With r²SCAN, we obtain for the (112) surface of CoNiSi in C2/m a surface energy of 2.1 J/m2. With r²SCAN, we obtain for the (3 3 1) facet of Al2IrOs in Fm-3m, no. 225 a surface energy of 2.9 J/m2. Calculations on the (0 0 1) facet of HgAg2GeSeS3 in Cm, no. 8 with r²SCAN (remark: may be polar) yield a surface energy of 0.9 J/m2. Calculations on the (10-14) facet of ScTlO3 in R3c, no. 161 with r²SCAN (remark: may be polar) yield a surface energy of 1.4 J/m2.